Calculated properties

Calculations on Ba3MgTe2S3 [P21] with r2SCAN+rVV10 yield a V/N of 30.7 Å³/atom.